Simulation summary

* bare Pt(111), ordered monolayer of the phosphonic acid C6H7O3P (R-PO(OH)2 → RPO3H* + ½ H2, R = phenyl), 5 molecules per nm², 2 per cell: rev-vdW-DF2 (remark: this kind of calculation missed its lab check; includes a rearrangement of the surface) height of the monolayer's topmost atom above that of the uncoated surface, excluding hydrogen atoms 7.4 angstrom